r²SCAN gives trigonal Zn2Pt2ZrSr (space group P-3m1) a real permittivity ε′ at 633 nm of -0.72 and an imaginary part of the dielectric function at 633 nm of 12. r²SCAN predicts that cubic ZnRu2Mo (space group Fm-3m) has a real permittivity ε′ at 633 nm of 30 and an imaginary part of the dielectric function at 633 nm of 50. r²SCAN gives orthorhombic In4CuEu (space group Cmcm) a real permittivity ε′ at 633 nm of -17 and an imaginary part of the dielectric function at 633 nm of 26. r²SCAN gives cubic AgPd3B (space group Pm-3m) a real permittivity ε′ at 633 nm of -8.9 and an imaginary part of the dielectric function at 633 nm of 32. r²SCAN predicts that tetragonal AgSrBa (space group I4mm) has a real permittivity ε′ at 633 nm of -8.0 and an imaginary part of the dielectric function at 633 nm of 9.1. r²SCAN predicts that orthorhombic ZnY2S (space group Cmcm) has a real permittivity ε′ at 633 nm of -7.4 and an imaginary part of the dielectric function at 633 nm of 8.6. r²SCAN gives Hf2In3 (space group Fdd2) a real permittivity ε′ at 633 nm of 1.8 and an imaginary part of the dielectric function at 633 nm of 24. r²SCAN gives tetragonal Ag2Pd4La (space group I4/mmm) a real permittivity ε′ at 633 nm of 0.14 and an imaginary part of the dielectric function at 633 nm of 17.